First-principles data

TiMnO₄ in P2/c was studied in SevenNet-0 (machine-learned potential) (remark: not the ground state), where its lowest zone-center optical phonon frequency (negative if imaginary) equals 109.3 cm-1.
A neutral S-on-Rh antisite in PdRh2S4 in I41/amd (28-atom cell, from the pure elements) was studied in PET-MAD-S 1.6 (machine-learned potential), where its formation energy equals 2.72 eV.
The (001) surface of Pd₂Au₂AgCu₂ in C2/m (5.9 Å slab) was studied in EAM (force field), where its E_surf equals 1.59 J m⁻².
Within DFT (r2SCAN), the (11-20) surface of TaSnSe2 in P-6m2 (5.1 Å film) is found to have a vacuum work function of 4.71 eV.
The (110) surface of Sc₂PtPd in Fm-3m (11.5 Å slab) was studied in r²SCAN+SOC (remark: doubtful: it includes the strain energy of another functional's geometry), where its E_surf equals 1.30 J m⁻².
Within hybrid DFT (HSE06), Au6ZnGa in C2/m (remark: doubtful) is found to have a DOS within ~0.4 eV of E_F of 0.213 states/eV per atom.
Within DFT (r2SCAN), a 2D sheet of LuHCl is found to have a vacuum work function of 3.05 eV.
Within DFT-PBEsol, La₄Ga₂Al in R-3m is found to have a lowest zone-center optical phonon frequency (negative if imaginary) of 50.73 cm-1.
The (001) surface of Pt2Cu in Cmcm (7.7 Å film) was studied in rMS-RPBEl (remark: doubtful: it includes the strain energy of another functional's geometry), where its E_surf equals 2.02 J m⁻².
Within DFT (r2SCAN), the (110) surface of RuB in I41md (9.0 Å film) is found to have a DOS within ~0.2 eV of E_F of 0.687 states/eV per atom.
Cadmium at the calcium position in CaPtSiGe₂ in I4mm (substituted fraction x = 1/5) was studied in hybrid DFT (HSE06), where its substitution energy equals 3.07 eV.
Within DFT-PBEsol, germanium at the indium position in Mg₂HfIn in P4/mmm (substituted fraction x = 1/8) is found to have a DOS within ~0.4 eV of E_F of 0.434 states/eV per atom.
Within DFT-PBEsol, the (11-20) surface of NaTbS₂ in R-3m (7.9 Å slab) is found to have an E_surf of 0.86 J m⁻².
Within hybrid DFT (HSE06), the (10-10) surface of YPtNi in P-62m (5.9 Å film) is found to have a vacuum work function of 3.44 eV.
The (100) surface of GaAl₄AsSb₄ in Imm2 (8.6 Å slab) was studied in hybrid DFT (HSE06), where its calculated band gap equals 1.40 eV.
SnGe2Se2Te in Cmc21 was studied in PET-MAD-S 1.6 (machine-learned potential), where its V/N equals 28.4 Å3/atom.
The (010) surface of Lu₂ZrO₅ in Cmcm (10.9 Å slab) was studied in hybrid DFT (HSE06), where its E_surf equals 1.26 J m⁻².
The (110) surface of HfCrRuAl in F-43m (19.8 Å slab) was studied in DFT-PBEsol, where its E_surf equals 2.47 J m⁻².
The (101) surface of Ti5ZnSb2 in I4/mcm (9.2 Å film) was studied in DFT (LDA), where its vacuum work function equals 3.57 eV.
Within DFT-PBEsol, a neutral Rh-on-Ti antisite in Ti2Rh9Zn in P4/mmm (48-atom cell, from the pure elements) is found to have a formation energy of 2.51 eV.
Li substituting for Cu (site 1 of 4) in Cu10Sn3 in P63/m (1 in 20) was studied in hybrid DFT (HSE06), where its DOS within ~0.4 eV of E_F equals 0.173 states/eV per atom.
TiTa₆Nb₂ in P-3m1 was studied in BEEF-vdW, where its V/N equals 18.2 Å3/atom.
Within DFT (LDA), Sr₂Mg₂GaSn in Pmc2₁ (remark: doubtful: it includes the strain energy of another functional's geometry) is found to have an alloy formation enthalpy from the Pnma parent compounds SrMgSn and SrMgGa of 7.332 meV per atom.
Within DFT (r2SCAN), phosphorus at the sulfur position (site 2 of 2) in Hf₂TaS₄Se₂ in P-3m1 (substituted fraction x = 1/16) is found to have a DOS within ~0.4 eV of E_F of 0.253 states/eV per atom.
Within optB88-vdW, the (110) surface of Pd₄AuZn₅ in P4/mmm (8.1 Å slab) is found to have a vacuum work function of 4.86 eV.
Hafnium at the yttrium position (next to 6 S) in Y₃SeS₂ in P-3m1 (substituted fraction x = 1/12) was studied in hybrid DFT (HSE06), where its substitution energy equals 2.22 eV.
The (100) surface of Ta₄CoSi in I422 (6.1 Å slab) was studied in hybrid DFT (HSE06) (remark: doubtful: it includes the strain energy of another functional's geometry), where its E_surf equals 3.34 J m⁻².
Within N12, the (010) surface of La₂PtCuGe₄ in Amm2 (6.5 Å slab) is found to have a vacuum work function of 3.54 eV.
Within GAM, Ru₂PdNiGe₄ in Pm is found to have a calculated band gap of 0.00 eV.
ζ′-Au₅Sn was studied in r²SCAN+SOC, where its formation energy from the elements equals -0.01 eV/atom. Experiment gives it a formation enthalpy of -0.0601 eV/atom (ζ′, hcp).
A thin (010)-oriented layer of Co₂Pt₂NiAl (thickness: approx. 7 Å, indexing: ordered cell, substitution: Ru for outermost Al) was studied in hybrid DFT (HSE06), where its DOS within ~0.2 eV of E_F equals 0.254 states/eV per atom, its near-E_F spin polarization equals -6.89 % and its largest on-site spin moment equals 2.266 μ_B.
The neutral oxygen interstitial in Pd₅Cu₄ in I4/mmm (simulation box of 27 atoms) was studied in hybrid DFT (HSE06), where its DOS within ~0.4 eV of E_F equals 0.461 states/eV per atom.